Computed values

Crystal, Symmetry, Case, Functional, Remark, Result
V4MoPt5, P4/mmm, "(110) surface, 7.6 Å film", r2SCAN+SOC, -, density of electronic states g(E) within roughly 0.2 eV on either side of the Fermi level 1.087 states/eV per atom
FePt3, I4/mmm, "(100) surface, 5.8 Å film", LDA, -, density of electronic states g(E) within roughly 0.2 eV on either side of the Fermi level 1.294 states/eV per atom; spin polarisation of the electronic states near the Fermi level -36.98 %; maximum site-projected spin moment 3.282 μ_B
Mg4In5Ga, No. 2, -, PBEsol, -, "density of electronic states g(E) within roughly 0.2 eV on either side of the Fermi level 0.371 states/eV per atom; VRH shear modulus G 13.70 GPa; Hill-averaged Young's modulus 37.36 GPa; Poisson's ratio (Voigt–Reuss–Hill average) 0.364; vL (polycrystal) 3.410 km s⁻¹; speed of sound (shear waves, polycrystal) 1.577 km s⁻¹"
Au3Cu2, No. 139, -, PBEsol, -, density of electronic states g(E) within roughly 0.2 eV on either side of the Fermi level 0.313 states/eV per atom
monoclinic Pt3Si (110) surface, -, 9.1 Å thick film, HSE06, -, density of electronic states g(E) within roughly 0.2 eV on either side of the Fermi level 0.408 states/eV per atom
Co2Pt4Ni3 (100) surface, No. 12, 12.2 Å thick film, r2SCAN, -, density of electronic states g(E) within roughly 0.2 eV on either side of the Fermi level 0.743 states/eV per atom; spin polarisation of the electronic states near the Fermi level -58.63 %; maximum site-projected spin moment 2.266 μ_B
Pd5Au (010) surface, No. 12, 4.1 Å thick film, HSE12s, doubtful, density of electronic states g(E) within roughly 0.2 eV on either side of the Fermi level 0.793 states/eV per atom
Y2CoZn (110) surface, No. 123, 4.8 Å thick film, BLYP, doubtful, density of electronic states g(E) within roughly 0.2 eV on either side of the Fermi level 0.997 states/eV per atom
W2IrPt (110) surface, No. 123, 5.8 Å thick film, PBEsol, doubtful, density of electronic states g(E) within roughly 0.2 eV on either side of the Fermi level 1.037 states/eV per atom
MnPt2Al, P4/mmm, "(110) surface, 12.1 Å film", LDA, not the ground state, density of electronic states g(E) within roughly 0.2 eV on either side of the Fermi level 0.497 states/eV per atom; spin polarisation of the electronic states near the Fermi level -28.38 %; maximum site-projected spin moment 4.147 μ_B
Ti2Ta (10-11) surface, No. 191, 6.8 Å thick film, r2SCAN, "doubtful: the cells may differ in a second way, such as a distortion that only some of them made, so their differences needn't come from the stated change", density of electronic states g(E) within roughly 0.2 eV on either side of the Fermi level 1.875 states/eV per atom
gamma-SrRh2As2, -, -, OFR2, -, density of electronic states g(E) within roughly 0.2 eV on either side of the Fermi level 0.689 states/eV per atom
Ta3Te4 (0001) surface, No. 176, 8.9 Å thick film, r2SCAN, -, density of electronic states g(E) within roughly 0.2 eV on either side of the Fermi level 0.532 states/eV per atom
La3Pd2NiSn3 (10-10) surface, No. 189, 13.1 Å thick film, HSE06, -, density of electronic states g(E) within roughly 0.2 eV on either side of the Fermi level 0.391 states/eV per atom
YHfIr2 (110) surface, No. 123, 4.5 Å thick film, LDA, -, density of electronic states g(E) within roughly 0.2 eV on either side of the Fermi level 0.568 states/eV per atom
CoPtNi2Al4, P4mm, "(110) surface, 8.1 Å film", HSE06, -, density of electronic states g(E) within roughly 0.2 eV on either side of the Fermi level 0.287 states/eV per atom; spin polarisation of the electronic states near the Fermi level 12.23 %; maximum site-projected spin moment 1.617 μ_B
Sc2AsSb (110) surface, No. 123, 16.9 Å thick film, WC, -, density of electronic states g(E) within roughly 0.2 eV on either side of the Fermi level 0.118 states/eV per atom
scandium arsenide (ScAs), -, "(001)-cut slab, thickness ~14 Å, Lu replacing the outermost Sc atoms", PBEsol, -, density of electronic states g(E) within roughly 0.2 eV on either side of the Fermi level 0.138 states/eV per atom
Mo3Ru2Ni (11-20) surface, No. 187, 4.1 Å thick film, HISS, doubtful, density of electronic states g(E) within roughly 0.2 eV on either side of the Fermi level 0.526 states/eV per atom
bct tin (001) surface, No. 139, 21.9 Å thick film, r2SCAN, -, density of electronic states g(E) within roughly 0.2 eV on either side of the Fermi level 0.524 states/eV per atom
Sc4TiO4Se4, C2/m, "(100) surface, 6.6 Å film", vdW-DF-C09, -, density of electronic states g(E) within roughly 0.2 eV on either side of the Fermi level 0.358 states/eV per atom
MgTiTa, P4/nmm, "(110) surface, 4.6 Å film", r2SCAN, -, density of electronic states g(E) within roughly 0.2 eV on either side of the Fermi level 1.545 states/eV per atom
BaAg2Al, -, "(11-20)-cut slab, thickness ≈ 11 Å, indices referred to the ordered cell", BEEF-vdW, -, density of electronic states g(E) within roughly 0.2 eV on either side of the Fermi level 0.772 states/eV per atom
NbWS3Se, Pm, -, r2SCAN+rVV10, -, density of electronic states g(E) within roughly 0.2 eV on either side of the Fermi level 0.389 states/eV per atom